compound  space group  case  theory  remark  result  observed
ordered Ta0.5Nb0.5N  Ama2  (100) biaxial strain, ε = +1.6%  DFT-PBE  -  longest center-to-vertex distance in the Ta coordination polyhedron 2.260 angstrom; strain component in the direction normal to (100) -0.534 %  -
ordered Zr0.5Hf0.5O2  P-4m2  -  DFT-PBEsol  -  bulk modulus K 195 GPa  -
BaSrTi2O6  R3m  -  r2SCAN0  -  calculated bandgap energy 4.63 eV  Ba0.5Sr0.5TiO3 (alloy, Pm-3m): optical gap 3.2 eV (film, spin-coated at 8000 rpm on Si, annealed at 850 C, Tauc plot from reflectance)
Si2N2O  Cmc21  -2% [100] uniaxial strain  DFT (LDA)  without LO-TO splitting  highest phonon wavenumber at q = 0 (without LO–TO splitting) 1103 cm^-1  -
ScGa3Al2N6  P3m1  -  DFT-HSE06  -  calculated direct gap Eg,dir 3.917 eV  -
NaBiZr2O6  P4/mmm  -  HSE06@PBE  -  calculated bandgap energy 3.34 eV  -
TaWCN  P3m1  -  optB88-vdW  -  mean atomic volume 10.8 Å³ per atom  -
InB5AsSb5  Cm  -  DFT-r2SCAN  -  ΔHf 0.37 eV per atom  -
HgMg2SeTe2  P3m1  -  DFT-PBEsol  -  ΔHf -0.69 eV per atom  -
NbZn2  Fd-3m  -  DFT-PBE  without LO-TO splitting  highest phonon wavenumber at q = 0 (without LO–TO splitting) 323 cm^-1  -
Cd5ZnS2Se4  P3m1  -  DFT-PBEsol  -  lattice constant a 4.186 angstrom; c-axis lattice parameter 20.63 angstrom; crystallographic density Dx 5.344 g/cc; mean nearest-neighbour (NN) spacing 2.541 angstrom  -
Ga2O3  R-3  -1.2% [0001] uniaxial strain  DFT-PBEsol  -  energy difference ΔE with respect to the unstrained lattice 1.012 meV/atom; σ (uniaxial, tension positive) -2.689 GPa  -